Calculated properties

1. gaseous NbCp(CO)4, 10 Pa in N₂ diluent (100 Pa): unimolecular rate theory on ωB97M-V//PBE0-D3(BJ) (remark: this method missed its lab check on main-group rates; the fastest channel needs a change of spin, so may be far slower; unsure, as CCSD(T) disagrees; a ground state's spin is unsure) log10 of an upper bound on the summed rates of all one-step unimolecular decomposition channels in s⁻¹ at 100 °C -3.3, log10 of an upper bound on the summed rates of all one-step unimolecular decomposition channels in s⁻¹ at 200 °C 1.4, log10 of an upper bound on the summed rates of all one-step unimolecular decomposition channels in s⁻¹ at 300 °C 4.4, lower-limit temperature for total one-step unimolecular decomposition at 0.01 s⁻¹ 125 °C